When silver(I) fluoride (Pm-3m) is calculated with r²SCAN (remark: may be too low, without LO-TO splitting), the frequency of the highest phonon mode is 297 cm-1.

We ran r2SCAN + SOC on p-type transport in Ba2SSe3Si (P21/m) and found that its S (300 K, doping 1e+18 cm⁻³) is 578 uV/K, its S (300 K, doping 1e+19 cm⁻³) is 381 uV/K, its S (300 K, doping 1e+20 cm⁻³) is 193 uV/K and its S (300 K, doping 1e+21 cm⁻³) is 41 uV/K.

When zinc metavanadate (P-1) is calculated with r²SCAN, the Zn phonon band center is 170 cm-1, the V phonon band center is 376 cm-1 and the O phonon band center is 448 cm-1.

We ran r2SCAN + SOC on electrons in Ba4SeS3 (Cmmm) and found that its S (600 K, doping 1e+18 cm⁻³) is -592 uV/K, its S (600 K, doping 1e+19 cm⁻³) is -394 uV/K, its S (600 K, doping 1e+20 cm⁻³) is -204 uV/K and its S (600 K, doping 1e+21 cm⁻³) is -64 uV/K.

When p-type transport in La2N7P3 (C2/c) is calculated with r2SCAN + SOC, the S (300 K, doping 1e+18 cm⁻³) is 684 uV/K, the S (300 K, doping 1e+19 cm⁻³) is 487 uV/K, the S (300 K, doping 1e+20 cm⁻³) is 301 uV/K and the S (300 K, doping 1e+21 cm⁻³) is 138 uV/K.

We ran r²SCAN on Na2O21P6Ta2 (P63/m) and found that its highest longitudinal-optic (LO) polar mode frequency is 1319 cm-1.

We ran r2SCAN + SOC on electron carriers in Cu3S3Sc (R-3) (remark: The undoped crystal's own electrons and holes change the coefficient by 10 μV/K or more up to 10¹⁸ per cm³ at 900 K, and the second set's often at heavier doping and lower temperature too. Those values hang on the gap, and on giving electrons and holes the same relaxation time. r2SCAN usually makes a gap too narrow. HSE06 gives these bands a gap of 1.95 eV) and found that its highest power factor normalised by the relaxation time at room temperature is 17 ×10¹⁰ W/(m K² s), its highest power factor normalised by the relaxation time at 600 K is 31 ×10¹⁰ W/(m K² s) and its highest power factor normalised by the relaxation time at 900 K is 39 ×10¹⁰ W/(m K² s).

We ran HSE06 + SOC on electron carriers in lanthanum titanium oxynitride (I212121) and found that its largest ratio of power factor to scattering time at room temperature with a thermopower of at least 100 μV/K in magnitude is 9.7 ×10¹⁰ W/(m K² s).

When Cs2CoI4 (Pnma) is calculated with r2SCAN+U+rVV10 and HSE06, the high-frequency dielectric constant is 3.31, the vibrational part of the static dielectric constant is 4.36, the index of refraction (n) is 1.82, the birefringence magnitude is 0.028, the R (below Eg) is 0.085 and the αel is 32.7 Å³ per formula unit.

We ran HSE06 on Cl9Rb3Sc2 (R-3c) and found that its high-frequency dielectric constant is 2.82, its index of refraction (n) is 1.68, its birefringence magnitude is 0.002, its R (below Eg) is 0.064 and its αel is 34.4 Å³ per formula unit.

We ran r2SCAN + SOC on electron carriers in Br3InK (P-3) and found that its S (900 K, doping 1e+18 cm⁻³) is -622 uV/K, its S (900 K, doping 1e+19 cm⁻³) is -424 uV/K, its S (900 K, doping 1e+20 cm⁻³) is -229 uV/K and its S (900 K, doping 1e+21 cm⁻³) is -44 uV/K.

We ran r2SCAN + SOC on electrons in NaCuO2 (C2/m) (remark: The undoped crystal's own electrons and holes change the coefficient by 10 μV/K or more up to 10¹⁸ per cm³ at 600 K and up to 10¹⁹ at 900 K, and the second set's often at heavier doping and lower temperature too. Those values hang on the gap, and on giving electrons and holes the same relaxation time. r2SCAN usually makes a gap too narrow. HSE06 gives these bands a gap of 2.52 eV) and found that its highest power factor normalised by the relaxation time at room temperature is 15 ×10¹⁰ W/(m K² s), its highest power factor normalised by the relaxation time at 600 K is 46 ×10¹⁰ W/(m K² s) and its highest power factor normalised by the relaxation time at 900 K is 73 ×10¹⁰ W/(m K² s).